At the r2SCAN level, CuNbSi (112) [Pnma] shows a surface energy of 2.11 J/m2. According to r2SCAN, Co4ThHo [F-43m] has a bulk modulus of 126 GPa. At the r2SCAN+rVV10 level, ScCuSeS [P3m1] shows a density of 4.79 g/cm³ and a cohesive energy of 4.91 eV/atom. At the r2SCAN level, ZnNa2Se2 [Ibam] shows an energy of formation of -1.11 eV/atom. According to HSE06 with spin-orbit coupling where it matters, averaged at 300 K, over all directions, PtCuSbS3 [P2_12_12_1] has a mean hole mass in HSE06 of 1.08 mₑ. According to r2SCAN, PbSc3S [Cmcm] has an elongation of the equilibrium shape of 1.26, a flatness of the equilibrium shape of 1.03, a share of the equilibrium shape on its main form of face of 56 %, a mean surface energy of the equilibrium shape of 0.95 J/m², a formation energy of a 5 nm particle of -0.978 eV per atom and a sphericity of the equilibrium shape of 0.90. According to r2SCAN, Co2P (21-1) [P-6] has a surface energy of 1.73 J/m2. At the r2SCAN level, IrAgF6 [R-3] shows a bulk modulus of 20 GPa.